Computed values

Formula & Space group & Theory & Average DOS within approximately ±0.4 eV of the Fermi level [states/eV per atom] \\
\hline
Mg6AuBi2 & P-62m & PBEsol+SOC & 0.265 \\